We ran r2SCAN on the (105) surface of W2IrAl2 in I4/mmm and found that its vacuum work function is 5.07 eV.

When tetragonal V2O5 (vanadia) in No. 135 is calculated with HSE06, the theoretical Eg is 2.74 eV. In experiments on V2O5 (Pmmn), the band gap is 2.1 eV.